Simulation summary

compound; space group; system; functional; remark; result
Ni₀.₀₆₂Zn₀.₉₃₈O; P6₃mc; random solid solution; DFT (r2SCAN); -; "mixing energy 19.6 meV/atom; interaction parameter 0.669 eV per shared site; net spin moment 0.00 μB/atom; density 5.70 g/cm³; volume above Vegard's law 1.3 %"
Hf3Ge1.5Si0.5; P4/mbm; random alloy; DFT (r2SCAN); -; "mixing energy 1.2 meV/atom; interaction parameter 0.016 eV per shared site; density 11.79 g/cm³; volume above Vegard's law 0.0 %"
La₀.₅Sn₀.₅Te; Fm3̄m; random solid solution; r2SCAN+rVV10; The cell didn't keep the structure that is given, since its atoms moved up to 2.1 Å from their sites and it was strained by 4%, so its values are those of a distorted form; "mixing energy 21.0 meV/atom; interaction parameter 0.168 eV per shared site; density 6.05 g/cm³; volume above Vegard's law 7.9 %"
Ti₀.₂₅Fe₀.₇₅Pt₃; Pm3̄m; random solid solution; DFT (r2SCAN); -; "mixing energy -10.9 meV/atom; interaction parameter -0.233 eV per shared site; density 17.99 g/cm³; volume above Vegard's law 0.0 %"
Ag₀.₅₀₈Pd₀.₄₉₂; Fm3̄m; random solid solution; DFT (r2SCAN); -; "mixing energy -63.8 meV/atom; interaction parameter -0.255 eV per shared site; net spin moment 0.00 μB/atom; density 11.11 g/cm³; volume above Vegard's law -0.7 %"
GaAs₀.₇₅₆Sb₀.₂₄₄; F4̄3m; random solid solution; r2SCAN+rVV10; -; "mixing energy 19.4 meV/atom; interaction parameter 0.210 eV per shared site; density 5.43 g/cm³; volume above Vegard's law 0.0 %"
Zr₀.₂₆₇Sc₀.₇₃₃N; Fm3̄m; random solid solution; DFT (r2SCAN); Its Zr was calculated without spin, though such an ion may have a moment. In our three tests the state with spin was the lower, so these values may be a wrong state's; "mixing energy -40.7 meV/atom; interaction parameter -0.417 eV per shared site; density 5.13 g/cm³; volume above Vegard's law -0.1 %"
Cd₀.₅Zn₀.₅TiO₃; R3̄; random solid solution; DFT (r2SCAN); -; "mixing energy 14.5 meV/atom; interaction parameter 0.291 eV per shared site; density 5.55 g/cm³; volume above Vegard's law 0.2 %"
Sr₂V₀.₈₇₅Sn₀.₁₂₅O₄; I4/mmm; random solid solution; r2SCAN+U; -; "mixing energy 3.6 meV/atom; interaction parameter 0.229 eV per shared site; net spin moment 0.00 μB/atom; density 5.23 g/cm³; volume above Vegard's law 0.1 %"
GeTe₀.₃₇₅Se₀.₆₂₅; Pnma; random solid solution; r2SCAN+rVV10; The semilocal gap was 0.10 eV narrower at other k-points than at the end members' valleys, so the gap is too wide by about that; "mixing energy 17.4 meV/atom; interaction parameter 0.148 eV per shared site; density 5.52 g/cm³; volume above Vegard's law 3.0 %"
Sn₀.₂₅₅Pb₀.₇₄₅S; Fm3̄m; random solid solution; r2SCAN+rVV10; -; "mixing energy 2.8 meV/atom; interaction parameter 0.029 eV per shared site; density 6.96 g/cm³; volume above Vegard's law 0.8 %"
PdSn₀.₂₅Si₀.₇₅; Pnma; random solid solution; DFT (r2SCAN); -; "mixing energy 41.1 meV/atom; interaction parameter 0.439 eV per shared site; density 8.17 g/cm³; volume above Vegard's law 0.7 %"
CoFeB; I4/mcm; random solid solution; DFT (r2SCAN); -; "mixing energy -8.3 meV/atom; interaction parameter -0.050 eV per shared site; net spin moment 1.24 μB/atom; density 7.85 g/cm³; volume above Vegard's law -0.2 %"
Ge₀.₁₁₄Pb₀.₈₈₆Te; Fm3̄m; random solid solution; r2SCAN+rVV10; -; "mixing energy 10.9 meV/atom; interaction parameter 0.216 eV per shared site; density 7.89 g/cm³; volume above Vegard's law 1.2 %"
Ge0.875Cd0.125Se; Pnma; random alloy; r2SCAN+rVV10; The cell didn't keep the structure that is given, since its atoms moved up to 1.0 Å from their sites, the atoms of one kind of site moved 0.71 Å together and it was strained by 10%, so its values are those of a distorted form; "mixing energy 26.0 meV/atom; interaction parameter 0.476 eV per shared site; density 5.39 g/cm³; volume above Vegard's law 0.7 %"
V₀.₇₅Nb₀.₂₅; Im3̄m; random solid solution; DFT (r2SCAN); -; "mixing energy 48.6 meV/atom; interaction parameter 0.259 eV per shared site; density 7.04 g/cm³; volume above Vegard's law 1.0 %"
Hf₂Si₀.₇₅Ni₀.₂₅; I4/mcm; random solid solution; DFT (r2SCAN); -; "mixing energy 34.5 meV/atom; interaction parameter 0.552 eV per shared site; net spin moment 0.00 μB/atom; density 11.81 g/cm³; volume above Vegard's law 0.5 %"
Co0.5Ru1.5MnSn; Fm-3m; random alloy; DFT (r2SCAN); -; "mixing energy 17.4 meV/atom; interaction parameter 0.186 eV per shared site; density 10.02 g/cm³; volume above Vegard's law 1.5 %"
V0.75Fe0.25; Im-3m; random alloy; DFT (r2SCAN); -; "mixing energy -41.2 meV/atom; interaction parameter -0.220 eV per shared site; net spin moment 0.07 μB/atom; density 6.84 g/cm³; volume above Vegard's law -1.6 %"
Mg₀.₁Cd₀.₉CN₂; R3̄m; random solid solution; DFT (r2SCAN); -; "mixing energy 2.4 meV/atom; interaction parameter 0.108 eV per shared site; density 4.60 g/cm³; volume above Vegard's law 0.0 %"
CaV0.25Sc1.75O4; P21/c; random alloy; r2SCAN+U; -; "mixing energy 5.9 meV/atom; interaction parameter 0.190 eV per shared site; density 4.00 g/cm³; volume above Vegard's law 0.1 %"
Co₂Fe₀.₅Zr₀.₅Al; Fm3̄m; random solid solution; DFT (r2SCAN); -; "mixing energy 58.8 meV/atom; interaction parameter 0.941 eV per shared site; density 7.20 g/cm³; volume above Vegard's law -0.3 %"
Sc0.733Np0.267N; Fm-3m; random alloy; DFT (r2SCAN); -; "mixing energy 54.4 meV/atom; interaction parameter 0.556 eV per shared site; net spin moment 0.44 μB/atom; density 7.36 g/cm³; volume above Vegard's law 0.6 %"
Mg₀.₂₅Sc₀.₇₅B₂; P6/mmm; random solid solution; DFT (r2SCAN); -; "mixing energy 3.2 meV/atom; interaction parameter 0.051 eV per shared site; density 3.42 g/cm³; volume above Vegard's law 0.2 %"